{"compound": "Na2Zn2PAs", "space_group": "P-6m2", "method": "r²SCAN", "lattice thermal conductivity along the c axis at 300 K [W/(m K)]": 0.665}
{"compound": "Al3 N6 Sc2 Y1", "space_group": "P3m1", "method": "r²SCAN", "remark": "doubtful", "lattice thermal conductivity along the c axis at 300 K [W/(m K)]": 7.792}
{"compound": "Cd1 Mg2 S4 Zn1", "space_group": "R3m", "method": "r²SCAN", "remark": "doubtful", "lattice thermal conductivity along the c axis at 300 K [W/(m K)]": 1.149}
{"compound": "C1 Mg1 N2", "space_group": "R-3m", "system": "-1% [11-20] uniaxial strain", "method": "GGA-PBEsol", "remark": "doubtful", "lattice thermal conductivity along the c axis at 300 K [W/(m K)]": 25.65}
{"compound": "Cd2 S3 Se1 Zn2", "space_group": "R3m", "method": "r²SCAN", "remark": "doubtful", "lattice thermal conductivity along the c axis at 300 K [W/(m K)]": 6.385}